DFT results

Formula; Space group; Case; Theory; Electron affinity [eV]
Al₃P₂Sb; No. 44; (010) facet, 12.1 Å thick; DFT-HSE06; 4.18